melt-quenched amorphous InGaZnO₄ (quench rate 3 K/ps), 11 O atoms (those within 4 Å of the defect) at interstitial H (charge -1; as H on metal; nearest metals Ga at 1.6 Å, Zn at 2.0 Å, Zn at 2.4 Å, Ga at 3.1 Å and Zn at 3.1 Å) | r2SCAN (remark: not checked against measurements; a learned potential made the glass; usually not the lowest form at this charge; without the cell's charged background, about 0.2 eV higher per unit of positive charge) | average initial-state O 1s core-level binding energy shift relative to the same atoms in the defect-free structure: -0.06 eV
amorphous In-Ga-Zn oxide (In:Ga:Zn = 2:3:1), 14 non-hydroxyl O atoms (those within 4 Å of the defect) at interstitial H (charge -1; as a hydroxyl; nearest metals Ga at 2.3 Å, Ga at 2.4 Å, Ga at 2.5 Å, In at 2.5 Å and In at 2.8 Å) | r2SCAN (remark: not checked against measurements; a learned potential made the glass; it may ionize in a larger cell; metals trap two of the electrons, and in HSE06 such forms are almost never as stable as charge +1; without the cell's charged background, about 0.2 eV higher per unit of positive charge) | average initial-state O 1s core-level binding energy shift relative to the same atoms in the defect-free structure: -0.03 eV
non-crystalline In–Ga–Zn oxide with [In]:[Ga]:[Zn] = 1:3:2, 12 O atoms (those within 4 Å of the defect) at an O vacancy holding one H (charge +1; as H on metal; the missing O was bonded to 2 In and 1 Ga; nearest metals Ga at 1.8 Å, In at 2.1 Å, In at 2.2 Å, Ga at 3.1 Å and Ga at 3.2 Å) | r2SCAN (remark: not checked against measurements; a learned potential made the glass; without the cell's charged background, about 0.2 eV higher per unit of positive charge) | average initial-state O 1s core-level binding energy shift relative to the same atoms in the defect-free structure: 0.27 eV
amorphous In2O3, 12 O atoms (those within 4 Å of the defect) at interstitial H (charge -1; as H on metal; nearest metals In at 1.8 Å, In at 1.9 Å, In at 3.2 Å, In at 3.3 Å and In at 3.4 Å) | r2SCAN (remark: not checked against measurements; a learned potential made the glass; usually not the lowest form at this charge; includes a lasting rearrangement of the glass; without the cell's charged background, about 0.2 eV higher per unit of positive charge) | average initial-state O 1s core-level binding energy shift relative to the same atoms in the defect-free structure: -0.04 eV
amorphous In-Zn oxide (In:Zn = 1:3), 12 O atoms (those within 4 Å of the defect) at an O vacancy (charge 0; the missing O was bonded to 1 In and 3 Zn; nearest metals Zn at 1.4 Å, Zn at 1.8 Å, In at 2.0 Å, Zn at 2.5 Å and Zn at 3.1 Å) | r2SCAN (remark: not checked against measurements; a learned potential made the glass; the structure isn't a minimum in HSE06) | average initial-state O 1s core-level binding energy shift relative to the same atoms in the defect-free structure: 0.01 eV
non-crystalline In–Ga–Zn oxide with [In]:[Ga]:[Zn] = 1:2:1, 12 O atoms (those within 4 Å of the defect) at an O vacancy (charge 0; the missing O was bonded to 2 Ga and 1 Zn; nearest metals Ga at 1.5 Å, Ga at 1.6 Å, Zn at 2.1 Å, Zn at 3.4 Å and Ga at 3.5 Å) | r2SCAN (remark: not checked against measurements; a learned potential made the glass) | average initial-state O 1s core-level binding energy shift relative to the same atoms in the defect-free structure: 0.02 eV
non-crystalline In–Ga–Zn oxide with [In]:[Ga]:[Zn] = 1:3:6, 11 O atoms (those within 4 Å of the defect) at interstitial H (charge -1; as H on metal; nearest metals Zn at 1.6 Å, Zn at 1.6 Å, In at 2.7 Å, Zn at 3.1 Å and Zn at 3.2 Å) | r2SCAN (remark: not checked against measurements; a learned potential made the glass; usually not the lowest form at this charge; includes a lasting rearrangement of the glass; without the cell's charged background, about 0.2 eV higher per unit of positive charge) | average initial-state O 1s core-level binding energy shift relative to the same atoms in the defect-free structure: -0.17 eV
gallium zinc oxide (amorphous, 1 Ga per 5 Zn), 12 non-hydroxyl O atoms (those within 4 Å of the defect) at interstitial H (charge -1; as a hydroxyl; nearest metals Ga at 2.4 Å, Zn at 2.5 Å, Zn at 2.5 Å, Zn at 2.6 Å and Zn at 3.0 Å) | r2SCAN (remark: not checked against measurements; a learned potential made the glass; it may ionize in a larger cell; metals trap two of the electrons, and in HSE06 such forms are almost never as stable as charge +1; includes a lasting rearrangement of the glass; without the cell's charged background, about 0.2 eV higher per unit of positive charge) | average initial-state O 1s core-level binding energy shift relative to the same atoms in the defect-free structure: -0.01 eV
non-crystalline In–Ga–Zn oxide with [In]:[Ga]:[Zn] = 2:2:1, 98 O atoms, quenched structure 7, no defects | r2SCAN (remark: not checked against measurements; a learned potential made the glass) | O 1s XPS binding energy shift from the all-O average (initial-state approximation, mean of the 6 sites bonded to 2 Ga and 1 Zn): -0.01 eV | O 1s XPS binding energy shift from the all-O average (initial-state approximation, mean of the 7 sites coordinated to 3 Ga): 0.30 eV | O 1s XPS binding energy shift from the all-O average (initial-state approximation, mean of the 3 sites bonded to 1 Ga and 2 Zn): -0.34 eV | O 1s XPS binding energy shift from the all-O average (initial-state approximation, mean of the 13 sites bonded to 2 In and 1 Ga): -0.18 eV | O 1s XPS binding energy shift from the all-O average (initial-state approximation, mean of the 4 sites bonded to 2 In and 2 Ga): -0.20 eV | mean deviation of the initial-state 1s binding energy from the all-oxygen average for the 7 oxygen atoms bonded to 2 In, 1 Ga and 1 Zn: 0.11 eV
gallium zinc oxide (amorphous, 2 Ga per 1 Zn), 96 O atoms, quenched structure 1, no defects | r2SCAN (remark: not checked against measurements; a learned potential made the glass) | O 1s XPS binding energy shift from the all-O average (initial-state approximation, mean of the 42 sites bonded to 2 Ga and 1 Zn): -0.04 eV | O 1s XPS binding energy shift from the all-O average (initial-state approximation, mean of the 12 sites bonded to 2 Ga and 2 Zn): 0.10 eV | O 1s XPS binding energy shift from the all-O average (initial-state approximation, mean of the 25 sites coordinated to 3 Ga): 0.28 eV | O 1s XPS binding energy shift from the all-O average (initial-state approximation, mean of the 11 sites bonded to 1 Ga and 2 Zn): -0.50 eV | O 1s XPS binding energy shift from the all-O average (initial-state approximation, mean of the 4 sites bonded to 1 Ga and 3 Zn): -0.11 eV
non-crystalline In–Ga–Zn oxide with [In]:[Ga]:[Zn] = 2:1:1, 21 non-hydroxyl O atoms (those within 4 Å of the defect) at an O vacancy holding two H (charge +2; as one H on metal and a hydroxyl; the missing O was bonded to 4 In; nearest metals In at 2.0 Å, In at 2.3 Å, In at 2.4 Å, In at 2.7 Å and In at 3.6 Å) | r2SCAN (remark: not checked against measurements; a learned potential made the glass; without the cell's charged background, about 0.2 eV higher per unit of positive charge) | average initial-state O 1s core-level binding energy shift relative to the same atoms in the defect-free structure: 0.20 eV
indium gallium oxide (amorphous, 1 In per 1 Ga), 13 O atoms (those within 4 Å of the defect) at an O vacancy holding one H (charge +1; as H on metal; the missing O was bonded to 3 In and 1 Ga; nearest metals Ga at 1.8 Å, In at 2.3 Å, In at 2.4 Å, Ga at 3.2 Å and In at 3.3 Å) | r2SCAN (remark: not checked against measurements; a learned potential made the glass; without the cell's charged background, about 0.2 eV higher per unit of positive charge) | average initial-state O 1s core-level binding energy shift relative to the same atoms in the defect-free structure: -0.01 eV